DFT results

Crystal & Space group & Case & Functional & Bader charge on Fe at the saddle point [e] & Fe magnetic moment at the saddle point [μ_B] & V$_{rel}$ (saddle point) [Å3] & Shortest Fe-Mo interatomic distance at the saddle point [angstrom] & Shortest Fe-Si interatomic distance at the saddle point [angstrom] \\
\hline
trimolybdenum silicide & Pm$\bar{3}$n, No. 223 & vacancy-assisted Fe migration, Mo-site substitutional–vacancy pair, vacancy also on the Mo site & DFT-r2SCAN & -0.06 & 2.24 & -6.5 & 2.42 & 2.49 \\